Calculated properties

We ran PBEsol on r²SCAN geometries on Cd dissolved in tungsten semicarbide (W2C) in P-31m (rich limits from the elemental reference phases or the onset of spontaneous vacancy formation, neglecting secondary compound phases) (remark: the same calculation in r2SCAN missed its lab check) and found that its equilibrium activation energy Q for diffusion via W vacancies in the W-rich limit, measured from its lowest-energy site is 4.90 eV and its equilibrium activation energy for diffusion by the W vacancy mechanism, relative to its most stable site (C-rich limit) is 4.80 eV.